Computed values

Formula	Case	Method	Remark	Result
anatase TiO2 with 1 Bi for Ti and 1 interstitial H in 8 formula units	lowest arrangement found, stress-free, space group P1, the ideal anatase cell's axes a ≤ b, single domain at 0 K and fixed strain	LDA	the same calculation in r2SCAN+rVV10 missed its lab check; the cell is polar, so this may be a frozen ferroelectric's response	differential permittivity along a averaged over fields from −1 to +1 MV/cm 41.2; P(1 MV/cm) − P(0) along a in the stiffer sense 3.53 μC cm⁻²; energy storage density at 1 MV/cm along the a axis, in the stiffer sense 1.75 J/cm³; a-axis polarisation induced by a field of 1 MV/cm in the more polarisable sense 3.59 μC cm⁻²; energy storage density at 1 MV/cm along the a axis, in the softer sense 1.79 J/cm³
Ir atom inserted into amorphous Ta75Si25	relaxed from the largest voids, mean over sites	PBEsol on r2SCAN geometries	the same calculation in r2SCAN missed its lab check; a learned potential made the glass; single hops understate the barrier to diffusion	migration barrier of the lowest-energy single hop, relative to its starting site 1.16 eV; saddle-point energy of the lowest-barrier hop relative to bulk Ir 1.05 eV
H2S adsorbed on AlN(10-10), with one NH2 on each top Al and one H on each top N	coverage 1.08 per nm², intact	HSE06-D3//r2SCAN+rVV10	not checked against measurements; at best metastable, as a reacted form is lower in r2SCAN+rVV10	E_slab+ads − E_slab − E_ads,free -0.40 eV
TMS-functionalized α-cristobalite SiO2(101) with 2.4 O-TMS and 2.4 OH per nm²	C atom (in C5H2F6O2; bonded to 3 F and C; one of 2 alike) of reacted hexafluoroacetylacetone (enol) (turned into C6H5F6O2 (with CH3 from the slab, on Si)), coverage 0.61 per nm²	r2SCAN+rVV10	one of several forms of this termination; other products may be lower	carbon–fluorine bond length 1.34 angstrom; carbon–carbon bond length 1.51 angstrom; z coordinate relative to the highest non-hydrogen atom of the slab without adsorbate 3.3 angstrom
β-silicon nitride	N_i defect, charge -2, spin 1/2, about C1 symmetry, nucleus: Si with 5 N at 1.76 to 1.86 Å, 1.76 Å from the atom with the most spin	DD-PBE0 on HSE06 geometries	this charge is never the stable one	∫(ρ↑ − ρ↓) dV over the atom's Voronoi cell -0.009 electrons
exchange reaction ScBr3(g) + Zn(C2H5)2(g) → Sc(C2H5)Br2(g) + Zn(C2H5)Br(g)	-	ωB97X-D3(BJ)	-	ΔrS(298 K, 1 bar) 10.9 J/(mol K); zero-point vibrational energy contribution to the heat of reaction -3.0 kJ mol⁻¹
Σ17 [1-10] symmetric tilt grain boundary on the (334) plane of diamond-type Si	-	r²SCAN	not checked against measurements; may depend on the cell's size	excess energy of the grain boundary per unit area 0.638 J/m2; V_exc/A 0.27 angstrom
lone lithium atom on a free-standing one-layer 1H-MoTe2 membrane with one missing Te atom in the top face	where it lands from below	r2SCAN+rVV10	-	Bader charge on the Li atom 0.90 e; Li magnetic moment (Hirshfeld) 0.00 μB; M_tot 1 μB; nearest-neighbour Li–Te distance 2.67 angstrom